Calculated properties

When wurtzite Ga0.75Sc0.25N with Al on 8.33% of the cation sites (stress-free, one quasi-random Ga32Sc12Al4N48 cell, single domain) is calculated with DFT (LDA) (remark: not checked against measurements), the C11 is 306 GPa, the C12 is 148 GPa, the C13 is 126 GPa, the C33 is 265 GPa and the C44 is 81 GPa.